pristine TiN(100), reaction Zr(NMe2)4 → C8H23N4Zr* + H* (by C-H scission, on the surface's metal atoms; Zr(NMe2)4 = tetrakis(dimethylamido)zirconium), cell footprint 1.16 nm² / r²SCAN+rVV10 (remark: crowded by its periodic images) / transition-state Bader charge of the reacting Ti atom 1.80 e / transition-state Bader charge of the reacting C atom 0.16 e / transition-state Bader charge of the reacting H atom -0.33 e